Computed values

formula  system  theory  remark  lg of the substrate-to-substrate uptake rate ratio, Ru(0001) divided by SiOCH, T = 250 °C  lg of the substrate-to-substrate uptake rate ratio, Ru(0001) divided by SiOCH, T = 350 °C
adsorbate-free Ru(0001) against model SiOCH (methylated a-SiO₂, 2.8 Si-bound CH₃ and 1.4 OH per square nanometre)  initial uptake of tricarbonyl(trimethylenemethane)ruthenium after the inhibitor bis(dimethylamino)dimethylsilane (100 Pa; a full layer wherever it stays), 10 Pa precursor partial pressure  transition-state theory on rev-vdW-DF2//r2SCAN+rVV10 (no better than guessing on published processes)  this method missed its lab check on sticking probabilities; first steps on ideal surfaces, not a film's selectivity; one patch of a glass that a learned potential made; the slab may have a lower form; this approach missed its lab check on selectivity; uptake on Ru(0001) may be too high; uptake on SiOCH may be too high  7.8  6.4